Calculated properties

Si-I, Zn-Cu pair (Zn_Si–Cu_i), charge +1, spin 1, about C3v symmetry, nucleus: Cu with 1 Zn at 2.34 Å and 6 Si at 2.55 to 2.58 Å, part of the defect, 2.58 Å from the atom with the most spin by r²SCAN on HSE06 geometries (remark: the ground state is unsure; probably depends on the cell's size) → integrated spin magnetization in the atom's Voronoi volume 0.091 electrons
4H-SiC, Cl dopant on a C site (Cl_C), 4H polytype, charge 0, spin 1/2, on the hexagonal site of C, about Cs symmetry, nucleus: Si with 4 C at 1.89 to 1.90 Å and 1 Si at 2.64 Å, 2.64 Å from the atom with the most spin by hybrid DFT (HSE06) → integrated spin magnetization in the atom's Voronoi volume 0.057 electrons, l = 0 projected spin population in the atom's PAW sphere 0.003 electrons, l = 1 component of the spin population in the atom's PAW sphere 0.001 electrons, integrated d spin density inside the atomic PAW sphere 0.014 electrons
ferroelectric orthorhombic HfO2, interstitial H atom (H_i), charge 0, spin 1/2, about C1 symmetry, nucleus: Hf with 7 O at 2.08 to 2.25 Å and 1 H at 2.54 Å, 2.54 Å from the atom with the most spin by r²SCAN on HSE06 geometries (remark: this charge is never the stable one; the electron may be partly the host's own) → integrated spin magnetization in the atom's Voronoi volume 0.179 electrons